| crystal | theory | result |
|---|---|---|
| negatively charged NV center with Ge at three side sites in 3C-SiC at a strain of (+0.3%, +0.3%, +2%) | VASP (PBE, k-mesh) | ZPL energy 1.031 eV |
| NV⁻ in diamond with cap Si+Si | Our DFT code (r2SCAN) | ZPL energy 1.700 eV; HR factor S 2.49; Stark dipole (z component) 1.80 D |
| OV⁰ in 3C-SiC with back C at (−1, +1, +0.5)% strain | ΔSCF r2SCAN | ZPL energy 1.018 eV |